DFT results

* N2H4 adsorbed on bare cubic TaN(100), distorted, coverage 0.65 per nm², intact: RPBE (remark: the thin slab distorts; the surface is metastable, as it has a lower form) shortest N-Ta bond length between adsorbate and surface 2.43 Å
* NH2 adsorbed on bare Ta(110), coverage 0.81 per nm², intact: rev-vdW-DF2 shortest N-Ta bond length between adsorbate and surface 2.25 Å